DFT results

DFT-r2SCAN gives TiNbAl2 in P4/mmm a volume of 16.4 Å^3/atom.
DFT-r2SCAN predicts that the (110) surface of Ca-La-Rh compound Ca₂LaRh in Cmcm, no. 63 (7.5 Å thick film) has a DOS within ~0.2 eV of E_F of 0.832 states/eV per atom.
DFT-HSE06 gives a (11-20)-oriented LaRuSbO₆ surface in P312, no. 149 (10.5 Å thick film) a valence band maximum below the vacuum level of 5.94 eV.
DFT-PBEsol predicts that vanadium at the Cr position in Cr-Ir compound CrIr₃ in Pm-3m, no. 221 (substituted fraction x = 1/8) has a substitution energy of -0.97 eV.